{"compound": "Hg3BeTe4", "space_group": "I-42m, No. 121", "system": "conduction electrons", "method": "r²SCAN + SOC", "remark": "The undoped crystal's own electrons and holes change the coefficient by 10 μV/K or more up to 10¹⁸ per cm³ at 600 K and up to 10¹⁸ at 900 K, and the second set's often at heavier doping and lower temperature too. Those values hang on the gap, and on giving electrons and holes the same relaxation time. r2SCAN usually makes a gap too narrow. HSE06 gives these bands a gap of 0.60 eV", "Seebeck coefficient S at T = 600 K and doping concentration 1e+18 cm⁻³ [μV K⁻¹]": -178, "Seebeck coefficient S at T = 600 K and doping concentration 1e+19 cm⁻³ [μV K⁻¹]": -84}
{"compound": "CoAsS (cobalt sulfarsenide)", "space_group": "Pmn2_1, No. 31", "system": "conduction electrons", "method": "r²SCAN + SOC", "remark": "The undoped crystal's own electrons and holes change the coefficient by 10 μV/K or more up to 10¹⁹ per cm³ at 300 K, up to 10²⁰ at 600 K and up to 10²⁰ at 900 K, and the second set's often at heavier doping and lower temperature too. Those values, of which some even have their sign reversed, hang on the gap, and on giving electrons and holes the same relaxation time. r2SCAN usually makes a gap too narrow. HSE06 gives these bands a gap of 0.78 eV", "Seebeck coefficient S at T = 600 K and doping concentration 1e+18 cm⁻³ [μV K⁻¹]": 33, "Seebeck coefficient S at T = 600 K and doping concentration 1e+19 cm⁻³ [μV K⁻¹]": 3, "Seebeck coefficient S at T = 600 K and doping concentration 1e+20 cm⁻³ [μV K⁻¹]": -171, "Seebeck coefficient S at T = 600 K and doping concentration 1e+21 cm⁻³ [μV K⁻¹]": -108}
{"compound": "K2PtC2", "space_group": "P-3m1, No. 164", "system": "valence-band holes", "method": "HSE06 + SOC", "Seebeck coefficient S at T = 600 K and doping concentration 1e+18 cm⁻³ [μV K⁻¹]": 730, "Seebeck coefficient S at T = 600 K and doping concentration 1e+19 cm⁻³ [μV K⁻¹]": 531, "Seebeck coefficient S at T = 600 K and doping concentration 1e+20 cm⁻³ [μV K⁻¹]": 332, "Seebeck coefficient S at T = 600 K and doping concentration 1e+21 cm⁻³ [μV K⁻¹]": 124}
{"compound": "AgGa5Te8", "space_group": "C2", "system": "electrons", "method": "r²SCAN + SOC", "remark": "The undoped crystal's own electrons and holes change the coefficient by 10 μV/K or more up to 10¹⁹ per cm³ at 600 K and up to 10¹⁹ at 900 K, and the second set's often at heavier doping and lower temperature too. Those values hang on the gap, and on giving electrons and holes the same relaxation time. r2SCAN usually makes a gap too narrow. HSE06 gives these bands a gap of 0.56 eV", "Seebeck coefficient S at T = 600 K and doping concentration 1e+18 cm⁻³ [μV K⁻¹]": -185, "Seebeck coefficient S at T = 600 K and doping concentration 1e+19 cm⁻³ [μV K⁻¹]": -212, "Seebeck coefficient S at T = 600 K and doping concentration 1e+20 cm⁻³ [μV K⁻¹]": -101}
{"compound": "hexagonal lanthanum bromide", "system": "conduction electrons", "method": "r²SCAN + SOC", "remark": "The electrons are so heavy that they may hop rather than move in bands, which the calculation assumes", "Seebeck coefficient S at T = 600 K and doping concentration 1e+18 cm⁻³ [μV K⁻¹]": -913, "Seebeck coefficient S at T = 600 K and doping concentration 1e+19 cm⁻³ [μV K⁻¹]": -714, "Seebeck coefficient S at T = 600 K and doping concentration 1e+20 cm⁻³ [μV K⁻¹]": -516, "Seebeck coefficient S at T = 600 K and doping concentration 1e+21 cm⁻³ [μV K⁻¹]": -317}
{"compound": "Hf2Pt2InSb", "space_group": "I-42d, No. 122", "system": "conduction electrons", "method": "r²SCAN + SOC", "remark": "The undoped crystal's own electrons and holes change the coefficient by 10 μV/K or more up to 10¹⁸ per cm³ at 900 K, and the second set's often at heavier doping and lower temperature too. Those values hang on the gap, and on giving electrons and holes the same relaxation time. HSE06 gives these bands a gap of 1.10 eV", "Seebeck coefficient S at T = 600 K and doping concentration 1e+18 cm⁻³ [μV K⁻¹]": -669, "Seebeck coefficient S at T = 600 K and doping concentration 1e+19 cm⁻³ [μV K⁻¹]": -472, "Seebeck coefficient S at T = 600 K and doping concentration 1e+20 cm⁻³ [μV K⁻¹]": -276, "Seebeck coefficient S at T = 600 K and doping concentration 1e+21 cm⁻³ [μV K⁻¹]": -100}
{"compound": "La6CrO12", "space_group": "R-3, No. 148", "system": "conduction electrons", "method": "HSE06 + SOC", "remark": "The electrons are so heavy that they may hop rather than move in bands, which the calculation assumes", "Seebeck coefficient S at T = 600 K and doping concentration 1e+18 cm⁻³ [μV K⁻¹]": -811, "Seebeck coefficient S at T = 600 K and doping concentration 1e+19 cm⁻³ [μV K⁻¹]": -613, "Seebeck coefficient S at T = 600 K and doping concentration 1e+20 cm⁻³ [μV K⁻¹]": -414, "Seebeck coefficient S at T = 600 K and doping concentration 1e+21 cm⁻³ [μV K⁻¹]": -213}
{"compound": "Be5Te3Se2", "space_group": "I-4m2", "system": "holes", "method": "r²SCAN + SOC", "Seebeck coefficient S at T = 600 K and doping concentration 1e+18 cm⁻³ [μV K⁻¹]": 515, "Seebeck coefficient S at T = 600 K and doping concentration 1e+19 cm⁻³ [μV K⁻¹]": 324, "Seebeck coefficient S at T = 600 K and doping concentration 1e+20 cm⁻³ [μV K⁻¹]": 169, "Seebeck coefficient S at T = 600 K and doping concentration 1e+21 cm⁻³ [μV K⁻¹]": 66}
{"compound": "Cu2HgGeTe3S", "space_group": "Cm, No. 8", "system": "conduction electrons", "method": "HSE06 + SOC", "Seebeck coefficient S at T = 600 K and doping concentration 1e+18 cm⁻³ [μV K⁻¹]": -242, "Seebeck coefficient S at T = 600 K and doping concentration 1e+19 cm⁻³ [μV K⁻¹]": -193, "Seebeck coefficient S at T = 600 K and doping concentration 1e+20 cm⁻³ [μV K⁻¹]": -81}
{"compound": "HfBe5", "space_group": "P6/mmm", "system": "electrons", "method": "HSE06 + SOC", "Seebeck coefficient S at T = 600 K and doping concentration 1e+18 cm⁻³ [μV K⁻¹]": 16, "Seebeck coefficient S at T = 600 K and doping concentration 1e+19 cm⁻³ [μV K⁻¹]": 16, "Seebeck coefficient S at T = 600 K and doping concentration 1e+20 cm⁻³ [μV K⁻¹]": 16, "Seebeck coefficient S at T = 600 K and doping concentration 1e+21 cm⁻³ [μV K⁻¹]": 13}
{"compound": "MgMo2O7 (magnesium dimolybdate)", "space_group": "P2_1, No. 4", "system": "valence-band holes", "method": "r²SCAN + SOC", "remark": "The holes are so heavy that they may hop rather than move in bands, which the calculation assumes", "Seebeck coefficient S at T = 600 K and doping concentration 1e+18 cm⁻³ [μV K⁻¹]": 855, "Seebeck coefficient S at T = 600 K and doping concentration 1e+19 cm⁻³ [μV K⁻¹]": 656, "Seebeck coefficient S at T = 600 K and doping concentration 1e+20 cm⁻³ [μV K⁻¹]": 458, "Seebeck coefficient S at T = 600 K and doping concentration 1e+21 cm⁻³ [μV K⁻¹]": 257}
{"compound": "Na2Cd(SO4)2", "space_group": "C2/c", "system": "holes", "method": "r²SCAN + SOC", "Seebeck coefficient S at T = 600 K and doping concentration 1e+18 cm⁻³ [μV K⁻¹]": 760, "Seebeck coefficient S at T = 600 K and doping concentration 1e+19 cm⁻³ [μV K⁻¹]": 562, "Seebeck coefficient S at T = 600 K and doping concentration 1e+20 cm⁻³ [μV K⁻¹]": 364, "Seebeck coefficient S at T = 600 K and doping concentration 1e+21 cm⁻³ [μV K⁻¹]": 166}
{"compound": "CaSi7N10", "space_group": "Pc", "system": "electrons", "method": "r²SCAN + SOC", "Seebeck coefficient S at T = 600 K and doping concentration 1e+18 cm⁻³ [μV K⁻¹]": -510, "Seebeck coefficient S at T = 600 K and doping concentration 1e+19 cm⁻³ [μV K⁻¹]": -314, "Seebeck coefficient S at T = 600 K and doping concentration 1e+20 cm⁻³ [μV K⁻¹]": -137, "Seebeck coefficient S at T = 600 K and doping concentration 1e+21 cm⁻³ [μV K⁻¹]": -26}
{"compound": "Zr2FePdBi2", "space_group": "I-42d, No. 122", "system": "conduction electrons", "method": "HSE06 + SOC", "Seebeck coefficient S at T = 600 K and doping concentration 1e+18 cm⁻³ [μV K⁻¹]": -629, "Seebeck coefficient S at T = 600 K and doping concentration 1e+19 cm⁻³ [μV K⁻¹]": -432, "Seebeck coefficient S at T = 600 K and doping concentration 1e+20 cm⁻³ [μV K⁻¹]": -244, "Seebeck coefficient S at T = 600 K and doping concentration 1e+21 cm⁻³ [μV K⁻¹]": -107}
{"compound": "BaP3", "space_group": "C2/m, No. 12", "system": "valence-band holes", "method": "r²SCAN + SOC", "remark": "The undoped crystal's own electrons and holes change the coefficient by 10 μV/K or more up to 10¹⁸ per cm³ at 600 K and up to 10¹⁹ at 900 K, and the second set's often at heavier doping and lower temperature too. Those values, of which some even have their sign reversed, hang on the gap, and on giving electrons and holes the same relaxation time. r2SCAN usually makes a gap too narrow. HSE06 gives these bands a gap of 1.16 eV", "Seebeck coefficient S at T = 600 K and doping concentration 1e+18 cm⁻³ [μV K⁻¹]": 694, "Seebeck coefficient S at T = 600 K and doping concentration 1e+19 cm⁻³ [μV K⁻¹]": 515, "Seebeck coefficient S at T = 600 K and doping concentration 1e+20 cm⁻³ [μV K⁻¹]": 321, "Seebeck coefficient S at T = 600 K and doping concentration 1e+21 cm⁻³ [μV K⁻¹]": 146}
{"compound": "NiGeS3", "space_group": "C2/m", "system": "holes", "method": "r²SCAN + SOC", "remark": "The undoped crystal's own electrons and holes change the coefficient by 10 μV/K or more up to 10¹⁹ per cm³ at 900 K, and the second set's often at heavier doping and lower temperature too. Those values, of which some even have their sign reversed, hang on the gap, and on giving electrons and holes the same relaxation time. r2SCAN usually makes a gap too narrow", "Seebeck coefficient S at T = 600 K and doping concentration 1e+18 cm⁻³ [μV K⁻¹]": 752, "Seebeck coefficient S at T = 600 K and doping concentration 1e+19 cm⁻³ [μV K⁻¹]": 558, "Seebeck coefficient S at T = 600 K and doping concentration 1e+20 cm⁻³ [μV K⁻¹]": 361, "Seebeck coefficient S at T = 600 K and doping concentration 1e+21 cm⁻³ [μV K⁻¹]": 173}